DFT results

interstitial H in amorphous In-Zn oxide (In:Zn = 1:3), 153-atom sample no. 4 by r2SCAN + transition-state theory (remark: a learned potential made the glass; not checked against measurements) → D(H⁺)/D(D⁺) at 100 °C 1.6